DFT results

## diamond cubic Si (Fd-3m), Au on Si's site next to B on Si's site, charge +1, C3v symmetry
RPBE at r2SCAN's lattice results
mean B–Si distance over 3 neighbors of the defect B atom in a 64-site cell with one k-point: 2.054 Å